Calculated properties

TlSmS2 (R-3m) by DD-RSH-CAM (remark: 4f levels left out) -> calculated band gap 2.4 eV